trigonal LiSbTe2 (P-3m1, trigonal), -3% strain applied along the [0001] axis
functional: PBEsol
E_strain: 3.293 meV per atom
σ_uniaxial (tensile > 0): -1.254 GPa